Calculated properties

Within BEEF-vdW, the (11-20) surface of V2RhC (space group R3m) (4.3 Å film) is found to have a density of states within about 0.2 eV of the Fermi level of 1.057 states/eV per atom.